{"formula": "dissociation of adsorbed CH2C(C)O into adsorbed CHC(C)O and H on Mo(110)", "xc": "rev-vdW-DF2", "remark": "not checked against measurements", "energy change of the surface reaction, each species adsorbed on its own [eV]": 0.09}
{"formula": "AlF dissociation step on Al-terminated Al3Ti(110) (AlF(a) → Al(a) + F(a))", "xc": "rev-vdW-DF2", "remark": "this method puts whole depositions too far uphill", "energy change of the surface reaction, each species adsorbed on its own [eV]": 0.33}
{"formula": "dissociation of adsorbed SiH2F into adsorbed SiH2 and F on the Ni/Si-terminated NiSi(111) surface", "xc": "rev-vdW-DF2", "remark": "not checked against measurements", "energy change of the surface reaction, each species adsorbed on its own [eV]": -0.50}
{"formula": "dissociation of Rh(hfac)(CO)* into Rh(CO)* and hfac* on Rh(211)", "case": "hfac: hexafluoroacetylacetonate", "xc": "r²SCAN+rVV10//rev-vdW-DF2", "remark": "this method puts whole depositions too far uphill; the slab's lower magnetic state isn't used", "energy change of the surface reaction, each species adsorbed on its own [eV]": -0.24}